DFT results

Q: What does r2SCAN give for Sn incorporated on the As sublattice (Sn(As)) in Th3P4-type Pa3As4 (1/16 substitution)?
A: The a is 8.600 Å, the average nearest-neighbor distance at the 9-coordinate dopant site is 3.115 Å and the relative change in mean atomic volume is 1.317 %.

Task: estimate the r2SCAN result for Pd incorporated on the Ir sublattice (Pd(Ir)) (next to 8 Ir and 4 Ru) in Ir3Ru in P4/mmm, #123 (1/24 substitution).
Answer: a 2.706 Å, unit cell dimension c 7.669 Å, average nearest-neighbor distance at the 12-coordinate dopant site 2.729 Å and relative change in mean atomic volume 0.123 %

Q: What does r2SCAN give for P incorporated on the Se sublattice (P(Se)) (next to 4 Zn) in Zn3CdSe4 in P-4m2, #115 (1/16 substitution)?
A: The a is 4.038 Å, the unit cell dimension c is 11.74 Å, the average nearest-neighbor distance at the 4-coordinate dopant site is 2.324 Å and the relative change in mean atomic volume is -0.911 %.

Q: What does PBEsol give for Ta substituting for Pt (4-fold site) in Pt2Si in P31m (1 in 18)?
A: The a is 6.568 Å, the unit cell dimension c is 3.487 Å, the average nearest-neighbor distance at the 4-coordinate dopant site is 2.598 Å and the relative change in mean atomic volume is 1.302 %.

Task: estimate the HSE06 result for Nb substituting for Sn in La2Sn2O7 in Fd-3m (1 in 8).
Answer: a 10.69 Å, average nearest-neighbor distance at the 6-coordinate dopant site 2.068 Å and relative change in mean atomic volume -0.170 %

Task: estimate the r2SCAN+D3(BJ) result for W4S3Se5 in Pm, #6.
Answer: a 5.626 Å, cell length b 3.249 Å, unit cell dimension c 12.83 Å and interaxial angle β in the conventional cell 90.02 degrees

Task: estimate the r2SCAN result for Te incorporated on the Pt sublattice (Te(Pt)) in CoPtO2 delafossite (1/7 substitution).
Answer: a 2.843 Å, unit cell dimension c 18.03 Å, average nearest-neighbor distance at the 2-coordinate dopant site 2.108 Å and relative change in mean atomic volume 2.454 %

Q: What does HSE06 give for ZnCsAs in P-6m2, #187?
A: The a is 4.279 Å, the unit cell dimension c is 5.900 Å, the density is 4.850 g/cc, the avg. NN distance rNN is 2.929 Å and the shortest interatomic distance is 2.470 Å.

Task: estimate the r2SCAN result for CaZn3Ga in I4mm.
Answer: a 4.212 Å, unit cell dimension c 10.53 Å, density 5.441 g/cc, avg. NN distance rNN 2.640 Å and shortest interatomic distance 2.464 Å

Q: What does PBEsol give for a (001) film of sodium monophosphide (with a thickness of about 10 Å)?
A: The a is 5.610 Å, the cell length b is 5.993 Å, the avg. NN distance rNN is 2.556 Å and the thickness between the outermost atoms is 9.083 Å.

Task: estimate the r2SCAN result for C incorporated on the O sublattice (C(O)) (5-fold site) in dicalcium stannate in Pbam, #55 (1/32 substitution).
Answer: a 5.751 Å, cell length b 9.771 Å, unit cell dimension c 3.278 Å, mean separation between the doped site and its nearest neighbour (NN) 2.104 Å and relative change in mean atomic volume 1.073 %

Task: estimate the r2SCAN result for Sr incorporated on the La sublattice (Sr(La)) (10-fold site) in Ir2La3 in R-3, #148 (Sr doping level: 5.56%).
Answer: a 8.952 Å, unit cell dimension c 17.42 Å, average nearest-neighbor distance at the 10-coordinate dopant site 3.325 Å and relative change in mean atomic volume 0.300 %

Q: What does r2SCAN give for TaMo3 in P4/mmm?
A: The a is 4.500 Å and the unit cell dimension c is 3.187 Å.

Task: estimate the r2SCAN+D3(BJ) result for Zn substituting for Te (6-fold site) in Te4O9 in R-3 (1 in 8).
Answer: a 9.359 Å, unit cell dimension c 13.93 Å, average nearest-neighbor distance at the 6-coordinate dopant site 2.007 Å and relative change in mean atomic volume -2.915 %

Q: What does r2SCAN give for an Ag substitutional (Ag(Mo)) in body-centered cubic molybdenum (1/32 substitution)?
A: The a is 3.154 Å, the average nearest-neighbor distance at the 8-coordinate dopant site is 2.797 Å and the relative change in mean atomic volume is 0.292 %.

Task: estimate the PBEsol result for La incorporated on the Zr sublattice (La(Zr)) in TiZrBa2O6 in Fm-3m, #225 (1/4 substitution).
Answer: a 8.237 Å, average nearest-neighbor distance at the 6-coordinate dopant site 2.261 Å and relative change in mean atomic volume 3.521 %